| crystal | space group | system | method | result |
|---|---|---|---|---|
| 1T-SnSe$_2$ | P-3m1 | under biaxial strain of -1.2% in the (0001) plane | revPBE+D3(BJ) | energy relative to the unstrained cell 2.671 meV/atom; mean in-plane stress, positive in tension -1.462 GPa |
| Ga3B2P5 | R3m | - | DFT (LDA) | volume 16.3 Å³/atom |
| orthorhombic SiS$_2$ | - | +2.4% (001) biaxial strain, out-of-plane dimension fixed | PBE+D3(BJ) | static dielectric constant 5.2 |
| orthorhombic SnGeS$_3$Se | Ima2 | - | DFT-PBE | computed smallest direct gap 0.292 eV |